Simulation summary

| formula | space group | system | method | remark | substitution energy [eV] |
|---|---|---|---|---|---|
| stannite Cu2CdGeSe4 | I-42m | Mg substituting for Ge, 1 in 5 | PET-OMat-S (machine-learned potential) | - | -1.17 |
| magnesium yttrium rhodium phosphide (MgY₂Rh₄P₃) | C222, #21 | Hf-on-Y substitution, 1 in 6 | r²SCAN+SOC | doubtful: it includes the strain energy of another functional's geometry | 1.19 |
| hafnium zirconium titanium selenide (Hf₂ZrTiSe₈) | P2/m, #10 | vanadium-on-Hf substitution, 1 in 6 | r²SCAN+rVV10 | doubtful: it includes the strain energy of another functional's geometry | 2.50 |
| cesium tin antimonide (Cs₂SnSb₂) | C2/c, #15 | Se-on-Sb substitution, 1 in 12 | r2SCAN meta-GGA | - | -0.74 |
| GaAl4As3Sb2 | I-4m2 | Sn substituting for Al (site 1 of 2), 1 in 20 | r2SCAN meta-GGA | doubtful | 1.57 |
| nickel cobalt selenide (NiCo₂Se₄) | I4₁/amd, #141 | S-on-Se substitution, 1 in 16 | r2SCAN meta-GGA | - | -0.28 |
| rhombohedral BiFeO3 | R3c | Ag substituting for Bi, 1 in 6 | r2SCAN meta-GGA | - | 3.67 |
| Hf3Zr2CN4 | I4/mmm | Bi substituting for Zr, 1 in 10 | r²SCAN+SOC | doubtful: it includes the strain energy of another functional's geometry | 8.02 |
| yttrium copper silicide (YCuSi) | P6₃/mmc, #194 | Ge-on-Si substitution, 1 in 8 | PET-OMat-S (machine-learned potential) | - | -0.06 |
| AlIn₃P₂Sb₂ | Pm, #6 | Se-on-P substitution (next to 1 Al and 3 In), 1 in 8 | GGA-PBEsol | - | 0.18 |
| zirconium copper germanide (ZrCuGe₂) | P4/nmm, #129 | As-on-Ge substitution (4-fold site), 1 in 16 | r2SCAN meta-GGA | - | -0.72 |
| ordered Zr₀.₆Ti₀.₄S₂ | P1̄, #2 | P-on-S substitution (site 3 of 5), 1 in 20 | r²SCAN+D3(BJ) | - | 2.87 |
| K₃TeH | Pm3̄m, #221 | Bi-on-Te substitution, 1 in 8 | HSE06 hybrid DFT | doubtful: it includes the strain energy of another functional's geometry | 2.74 |
| Ba2LaRuO6 | P-1 | Co substituting for Ru, 1 in 4 | r2SCAN meta-GGA | not the ground state | 2.00 |
| magnesium iodide (MgI₂) | P3m1, #156 | Te-on-I substitution (site 3 of 6), 1 in 24 | rVV10 | - | 2.39 |
| Ir₂BaBP | I4mm, #107 | Al-on-B substitution, 1 in 5 | HSE06 hybrid DFT | - | -0.40 |
| Mg₅Ag₆Al intermetallic | C2/m, #12 | Sn-on-Mg substitution (site 3 of 3), 1 in 10 | HSE06 hybrid DFT | doubtful: it includes the strain energy of another functional's geometry | 0.49 |
| cadmium phosphide (CdP₂) | Pna2₁, #33 | Li-on-Cd substitution, 1 in 8 | r2SCAN meta-GGA | - | 0.21 |
| Pd₃Cu₇ intermetallic | P1̄, #2 | Ni-on-Pd substitution (next to 12 Cu), 1 in 9 | PET-OMat-S (machine-learned potential) | - | 0.57 |
| gamma-Ni₂SiO₄ | - | Mg-on-Ni substitution, 1 in 8 | r2SCAN meta-GGA | - | -3.87 |
| Pt4AuSn | P21/m | Ag substituting for Pt (next to 1 Au, 10 Pt and 1 Sn), 1 in 16 | MS0 | doubtful: it includes the strain energy of another functional's geometry | 0.04 |
| BaMoO4 | C2/c | As substituting for Mo, 1 in 4 | HSE06 hybrid DFT | doubtful: it includes the strain energy of another functional's geometry | 5.43 |
| niobium titanium tin sulfide (NbTi₂SnS₈) | C2, #5 | In-on-Ti substitution (site 1 of 2), 1 in 8 | r2SCAN meta-GGA | doubtful: it includes the strain energy of another functional's geometry | 2.82 |
| ScGe₂TaO₈ | I4̄m2, #119 | S-on-O substitution (site 1 of 2), 1 in 32 | HSE06 hybrid DFT | - | 4.35 |
| Sc₃GeN₂ | P6₃/mmc, #194 | As-on-N substitution, 1 in 12 | r2SCAN meta-GGA | - | 3.30 |
| copper bismuth hafnium sulfide (CuBiHfS₄) | Imma, #74 | Ti-on-Hf substitution, 1 in 4 | AM05 | doubtful: it includes the strain energy of another functional's geometry | 0.90 |
| HgRb₂GeSe₄ | I4̄, #82 | Sr-on-Rb substitution (8-fold site), 1 in 8 | GGA-PBEsol | - | -0.55 |
| beta-HgS | F-43m | Zr substituting for Hg, 1 in 16 | r2SCAN meta-GGA | - | -2.43 |
| Ba2BiSbO6 | C2/m | Zn substituting for Bi, 1 in 4 | r²SCAN+rVV10 | - | 0.09 |
| CsCl-type InRh | Pm3̄m, #221 | Fe-on-In substitution, 1 in 16 | GGA-PBEsol | - | 1.05 |
| magnesium platinum gallium oxide (Mg₂PtGaO₆) | R3, #146 | Cd-on-Ga substitution, 1 in 4 | rev-vdW-DF2 | doubtful: it includes the strain energy of another functional's geometry | 3.15 |
| Ti2S3 | R-3 | P substituting for S, 1 in 18 | PET-MAD-S 1.6 (machine-learned potential) | - | 1.41 |